Simulation summary

At the DFT (PBEsol) level, H interstitial solute at the (011) TB in MnP-type NiSi (0.66 nm² per solute atom) (remark: not checked against measurements) shows a ΔE_seg for the preferred segregation site, vs an interstitial site in bulk NiSi (<0 = bound) of -0.11 eV.